* the reaction SiHCl* → SiCl* + H* on Ni/Si-terminated NiSi(111): harmonic transition-state theory on rev-vdW-DF2 (remark: this method missed its lab check on barriers; the saddle is mainly another motion than the bond's breaking) log10 of the forward rate constant in s⁻¹ (200 °C) 9.7, log10 of the forward rate constant in s⁻¹ (300 °C) 10.2, log10 of the forward rate constant in s⁻¹ (400 °C) 10.5, log10 of the backward rate constant in s⁻¹ (300 °C, per site at unit coverages) 3.0
* amorphous Si3N4 with 4.3 NH2 and 4.3 NH per nm², MoO2Cl2 adsorbed on a full inhibitor layer of CF3COOH (bound by CF3COOH + NH2* → C2O2F3* + NH3; 3.4 per nm²), less one molecule per cell,, 1.16 nm² cell: optB88-vdW//r2SCAN+rVV10 (remark: not checked against measurements; one patch of a glass that a learned potential made; the slab has a lower form) molecular adsorption energy (negative if bound) -1.01 eV
* H2SO4-induced Si–O bond scission in Si(OSiH3)2(CH3)–OSiH3 (low-k OSG cluster model) in water, 3 further explicit waters, etchant at 1 mol/L, its parts already together, associative path: r2SCAN-D4/SMD//B3LYP-D4 (remark: this method missed its lab check) Gibbs energy of the reactant complex relative to the separated reactants (25 °C) 32.5 kJ/mol, Gibbs energy of the first transition state relative to the separated reactants (Si-O forms and H transfer, 25 °C) 87.8 kJ/mol, Gibbs energy of the intermediate relative to the separated reactants (adduct, 25 °C) 83.6 kJ/mol, Gibbs energy of the second transition state relative to the separated reactants (Si-O breaks and H transfer, 25 °C) 84.2 kJ/mol, Gibbs energy of the product complex relative to the separated reactants (25 °C) 32.9 kJ/mol
* amorphous InGaZnO4, O atom (bonded to 1 In and 3 Zn; 2.42 Å from the defect) at an O vacancy (charge +2; the missing O was bonded to 2 Ga and 1 Zn; nearest metals Ga at 1.6 Å, Zn at 1.9 Å, Zn at 2.5 Å, Ga at 2.8 Å and Zn at 3.1 Å): HSE06 on r2SCAN geometries (remark: such values missed their lab check; a learned potential made the glass; includes a lasting rearrangement of the glass) quadrupole coupling C_Q of ¹⁷O -2.01 MHz
* bare Ir(111), N atom (in H3N2; bonded to H and N, and to 2 Ir of the surface) of the adsorbed product of the step N2H4 → NHNH2* + H* (N2H4 dissociates at a bond to H), coverage 0.98 per nm²: RPBE ΔSCF on r2SCAN+rVV10 geometries (remark: not checked against measurements; the product may have lower forms) core-level N 1s binding-energy shift (relative to N bonded to 2 H and N in gaseous N2H4, after adding the adsorbate-free surface's work function) -0.87 eV
* pseudomorphic Nb on Al(110), 3 monolayers: r2SCAN+rVV10 work function 3.69 eV, shortest distance from the first layer to substrate Al 2.79 Å, magnitude of the top layer's Hirshfeld spin moment per atom 0.43 μB, top layer's d-band centre relative to the Fermi level 0.79 eV
* hydroxylated m-HfO2(-111) with terminal and bridging OH coverages of 2.3 and 2.3 nm⁻², surface Hf atom (bonded to 6 O, and to O of the adsorbate; 1.5 Å below the adsorbate-free surface's top heavy atom; one of 2 alike) beside intact adsorbed acetylacetone (enol), coverage 0.76 per nm²: r2SCAN+rVV10 (remark: at best metastable, as a reacted form is lower; a bond of the surface opens) shortest bond length Hf-O 2.06 Å, longest bond length Hf-O 2.23 Å, bond length Hf-O (to the adsorbate) 2.09 Å
* bare Mo(110), reaction Ru(EtCp)2 → Ru(EtCp)* + EtCp* (Ru(EtCp)2 = bis(ethylcyclopentadienyl)ruthenium) at a full inhibitor layer of 3-hexyne (bound by hexyne → C6H9* + ½ H2; 3.3 per nm²), 1.54 nm² cell, gas at 10 Pa: transition-state theory on optB88-vdW//r2SCAN+rVV10 (remark: not checked against measurements; from a constrained structure, not a true saddle; the inhibitors move aside, over an unknown barrier; with estimated vibrations) log10 of the rate constant of the reaction from the adsorbed state in s⁻¹ (250 °C) -46.6
* reaction of adsorbed N,N'-dimethylacetamidinate with adsorbed H2O to give adsorbed N,N'-dimethylacetamidine and adsorbed OH on Ru(10-15), HMe-amd: N,N'-dimethylacetamidine, Me-amd: N,N'-dimethylacetamidinate: r2SCAN+rVV10//rev-vdW-DF2 (remark: the same calculation in rev-vdW-DF2 missed its lab check; no saddle, as the path falls straight to the products) energy of the proposed path's top above the separately adsorbed reactants 0.43 eV
* amorphous SiO2 with 4.1 OH per nm², Mo(C6H6)2 adsorbed on a full inhibitor layer of acetic acid (bound by AcOH + OH* → C2H3O2* + H2O; 3.4 per nm²), less one molecule per cell,, 1.45 nm² cell: transition-state theory on r2SCAN+rVV10 (remark: not checked against measurements; a structure isn't fully relaxed; one patch of a glass that a learned potential made; the slab has a lower form; with estimated vibrations) Arrhenius activation energy of molecular desorption (250 °C) 0.46 eV, log10 of the prefactor of molecular desorption in s⁻¹ (250 °C) 16.4, log10 of the rate constant of molecular desorption in s⁻¹ (150 °C) 10.9, log10 of the rate constant of molecular desorption in s⁻¹ (250 °C) 12.0, log10 of the rate constant of molecular desorption in s⁻¹ (350 °C) 12.7
* atomic I adsorbed on Si-terminated C54-TiSi2(111) precovered with 15.4 Si per nm², 1.36 nm² cell: rev-vdW-DF2 (remark: this method missed its lab check on clean surfaces; the surface itself rearranges; the layer rearranges into a lower form than its reference; the layer is metastable) adsorption energy (negative if bound) -2.84 eV, change in adsorption energy from the clean surface (positive if weaker) -0.38 eV
* monoclinic ZrO2 (P21/c), Te on O's site, on the O site with 4 Zr neighbours at a mean 2.21 Å, net spin 1 μB at charge +3 and 0 μB at charge +2, in a metastable form at charge +2: DD-r2SCAN (remark: it has rearranged away from the named sites; one charge is never the lowest (negative U); such values missed their lab check) vertical emission energy if radiative (electron capture at charge +3) 1.84 eV, vertical photoionization energy (electron release from charge +2) 4.38 eV
* interstitial Se inside the layer in free-standing monolayer WSe2 (2H) under 4% biaxial tension: rev-vdW-DF2 (remark: such values missed their lab check) transition level above valence band (+2/+1) -0.50 eV, transition level below conduction band (+2/+1) 1.59 eV, transition level relative to the vacuum level (+2/+1) -5.92 eV
* H atom loss from gaseous OsH4 to form OsH3: r2SCAN-D4//ωB97X-D3(BJ) (remark: not checked against measurements) bond dissociation energy at 0 K 3.01 eV
* WSi2 (I4/mmm), C11b structure, in hydrostatic tension: DFT-r2SCAN strain energy (at 0.8% mean linear strain) 5.5 meV/atom, strain energy (at 2% mean linear strain) 32.8 meV/atom, strain energy (at 4% mean linear strain) 122.8 meV/atom, strain energy (at 6% mean linear strain) 258.4 meV/atom, strain energy (at 8% mean linear strain) 429.6 meV/atom
* the gas-phase reaction Hf(NCO)4 → Hf(NCO)3 + NCO: a collision-limit estimate on ωB97M-V//PBE0-D3(BJ) (remark: not checked against measurements) log10 of an upper bound on the high-pressure rate constant in s⁻¹ (200 °C) -38.5, log10 of an upper bound on the high-pressure rate constant in s⁻¹ (300 °C) -28.4, log10 of an upper bound on the high-pressure rate constant in s⁻¹ (400 °C) -21.3